Computed values

- Ge4 Si1 Sn3 in P-43m, No. 215, B at the Sn position, on 1 of 12 sublattice sites: PET-OMat-S (machine-learned potential) substitutional energy 0.98 eV
- yttrium aluminum nitride (YAl3N4) in P3m1, No. 156, C at the N position (site 2 of 4), on 1 of 16 sublattice sites: MACE-MPA-0+D3(BJ) (machine-learned potential) substitutional energy 3.84 eV
- TaIrCo2 intermetallic in P4/mmm, No. 123, Au at the Ir position, on 1 of 8 sublattice sites: DFT-PBEsol (remark: doubtful: it includes the strain energy of another functional's geometry) substitutional energy 0.96 eV
- GaAlBi2 in P1, P substituting for Bi (site 6 of 6), 1 in 12: PBE+D3 (remark: doubtful: it includes the strain energy of another functional's geometry) substitutional energy -0.70 eV
- ScNbCo2Sb2 in R3m, Lu substituting for Sc, 1 in 4: rev-vdW-DF2 (remark: doubtful: it includes the strain energy of another functional's geometry) substitutional energy 0.30 eV
- scandium oxide (Sc2O3) in R-3c, No. 167, N at the O position, on 1 of 24 sublattice sites: SevenNet-0 (machine-learned potential) substitutional energy 5.12 eV
- bismuth iron aluminum oxide (Bi2FeAlO6) in R3, No. 146, Sn at the Bi position (site 2 of 2), on 1 of 6 sublattice sites: DFT-PBE (remark: doubtful) substitutional energy -0.03 eV
- C1 Ca1 N2 in R-3m, No. 166, B at the C position, on 1 of 8 sublattice sites: DFT-PBE substitutional energy 1.14 eV